Calculated properties

Within PET-OMAD-S+D3(BJ) (machine-learned potential), RbLi2InCl6 (space group R-3) is found to have an elastic constant C44 of 6.98 GPa, a Poisson's ratio (Hill average) of 0.281, a longitudinal speed of sound in a polycrystal of 3.406 km/s, a transverse speed of sound in a polycrystal of 1.880 km/s and an elastic Debye temperature of 211.1 K.
Within SevenNet-l3i5 (machine-learned potential), SrY2S3 (space group P-3m1) is found to have an elastic constant C44 of 49.71 GPa, a Poisson's ratio (Hill average) of 0.311, a longitudinal speed of sound in a polycrystal of 5.213 km/s, a transverse speed of sound in a polycrystal of 2.728 km/s and an elastic Debye temperature of 319.1 K.
CoNi2Zn (space group R-3m) was studied in MACE-MPA-0 (machine-learned potential), where its elastic constant C44 equals 69.23 GPa, its Poisson's ratio (Hill average) equals 0.306, its longitudinal speed of sound in a polycrystal equals 5.652 km/s, its transverse speed of sound in a polycrystal equals 2.986 km/s and its elastic Debye temperature equals 439.3 K.
Within MACE-MPA-0 (machine-learned potential), AgCuSb (space group I4/mmm) is found to have an elastic constant C44 of 10.02 GPa, a Poisson's ratio (Hill average) of 0.387, a longitudinal speed of sound in a polycrystal of 3.173 km/s, a transverse speed of sound in a polycrystal of 1.362 km/s and an elastic Debye temperature of 170.8 K.
Within PET-OMat-S (machine-learned potential), Hf3Fe2In (space group P4/mmm) is found to have an elastic constant C44 of 42.93 GPa, a Poisson's ratio (Hill average) of 0.309, a longitudinal speed of sound in a polycrystal of 3.933 km/s, a transverse speed of sound in a polycrystal of 2.069 km/s and an elastic Debye temperature of 264.2 K.
KHBr2 (space group I4/mcm) was studied in PET-MAD-S 1.6 (machine-learned potential), where its elastic constant C44 equals 5.92 GPa, its Poisson's ratio (Hill average) equals 0.256, its longitudinal speed of sound in a polycrystal equals 2.846 km/s, its transverse speed of sound in a polycrystal equals 1.629 km/s and its elastic Debye temperature equals 178.1 K.
Within SevenNet-l3i5 (machine-learned potential), RbK2NbO4 (space group I-42m) is found to have an elastic constant C44 of 15.17 GPa, a Poisson's ratio (Hill average) of 0.374, a longitudinal speed of sound in a polycrystal of 3.950 km/s, a transverse speed of sound in a polycrystal of 1.774 km/s and an elastic Debye temperature of 209.5 K.
RhPdAgIn (space group F-43m) was studied in DFT (PBEsol), where its elastic constant C44 equals 96.85 GPa, its Poisson's ratio (Hill average) equals 0.351, its longitudinal speed of sound in a polycrystal equals 4.611 km/s, its transverse speed of sound in a polycrystal equals 2.207 km/s and its elastic Debye temperature equals 294.0 K.